Compound & System & Method & Remark & Bader charge on O in the ground state [e] \\
\hline
α-cristobalite SiO2(101) with 4.9 single silanols per nm² & O atom (in C4H12NO3Si; bonded to 2 O) of the adsorbed product of the step O-SiMe2(NMe2)* + O3 → O-SiMe2(NMeCH2-OOOH)* (earlier: SiMe2(NMe2)2 binds at O-H and loses NMe2 as HNMe2), coverage 0.61 per nm² & r2SCAN on r2SCAN+rVV10 geometries & the product may have lower forms & -0.06 \\